Pb2GeSn in No. 166 by r2SCAN (remark: without LO-TO splitting) -> highest-frequency Γ mode without LO–TO splitting 228 cm^-1
SnSrS2 in No. 166, in the SrPbS2 lattice by PBEsol (remark: without LO-TO splitting) -> highest-frequency Γ mode without LO–TO splitting 232 cm^-1
HZO in No. 7, -0.5% equibiaxial strain in (001) by PBEsol (remark: without LO-TO splitting) -> highest-frequency Γ mode without LO–TO splitting 725 cm^-1
Zn4OTe3 in No. 215, +3% equibiaxial strain in (001) by PBEsol (remark: without LO-TO splitting) -> highest-frequency Γ mode without LO–TO splitting 325 cm^-1
Cd2ZnSTe2 in No. 156 by PBEsol+SOC (remark: without LO-TO splitting) -> highest-frequency Γ mode without LO–TO splitting 273 cm^-1
Ga2AsSb in No. 166 by PET-OMAD-S (machine-learned potential) (remark: without LO-TO splitting) -> highest-frequency Γ mode without LO–TO splitting 146 cm^-1
PdY2Ge in No. 38 by HSE06 (remark: without LO-TO splitting) -> highest-frequency Γ mode without LO–TO splitting 193 cm^-1
PtRb2Se2 in No. 71, +1.2% equibiaxial strain in (100) by PET-OMat-S (machine-learned potential) (remark: without LO-TO splitting) -> highest-frequency Γ mode without LO–TO splitting 203 cm^-1
Ba2Te2SeS in No. 1, +2.4% biaxial strain in (001), no Poisson relaxation by HSE06 (remark: without LO-TO splitting) -> highest-frequency Γ mode without LO–TO splitting 314 cm^-1
PbMgC4N4S4 in No. 82 by r2SCAN (remark: without LO-TO splitting) -> highest-frequency Γ mode without LO–TO splitting 2192 cm^-1
SnCu in No. 191 by HSE06 (remark: without LO-TO splitting) -> highest-frequency Γ mode without LO–TO splitting 191 cm^-1
Ba3GaO in Pm-3m by MACE-MPA-0 (machine-learned potential) (remark: without LO-TO splitting) -> highest-frequency Γ mode without LO–TO splitting 116 cm^-1